Task: estimate the HSE06 hybrid DFT result for Ni12Sb3Zn (space group P4/mmm).
Answer: elastic constant C33 259.7 GPa, elastic constant C44 101.2 GPa and Poisson's ratio (Hill average) 0.306

Q: What does DFT (PBEsol) give for SnGeSeTe (space group R3m)?
A: The elastic constant C33 is 54.33 GPa, the elastic constant C44 is 39.36 GPa, the Poisson's ratio (Hill average) is 0.226, the longitudinal speed of sound in a polycrystal is 3.642 km/s, the transverse speed of sound in a polycrystal is 2.166 km/s and the elastic Debye temperature is 239.9 K.

Task: estimate the HISS result for Al2AuTi (space group P4/mmm).
Answer: elastic constant C33 222.7 GPa, elastic constant C44 84.92 GPa and Poisson's ratio (Hill average) 0.272

Task: estimate the DFT (PBEsol) result for In2Rh2Sn (space group P-3m1).
Answer: elastic constant C33 226.8 GPa, elastic constant C44 52.88 GPa, Poisson's ratio (Hill average) 0.327, longitudinal speed of sound in a polycrystal 4.624 km/s, transverse speed of sound in a polycrystal 2.346 km/s and elastic Debye temperature 294.2 K

Task: estimate the DFT (PBEsol) result for MoTa2 (space group P4/nmm).
Answer: elastic constant C33 314.4 GPa, elastic constant C44 80.17 GPa, Poisson's ratio (Hill average) 0.347, longitudinal speed of sound in a polycrystal 4.695 km/s, transverse speed of sound in a polycrystal 2.273 km/s and elastic Debye temperature 296.9 K

Task: estimate the HSE06 hybrid DFT result for AlSi2Ta5 (space group I4/mcm).
Answer: elastic constant C33 398.1 GPa, elastic constant C44 150.0 GPa and Poisson's ratio (Hill average) 0.222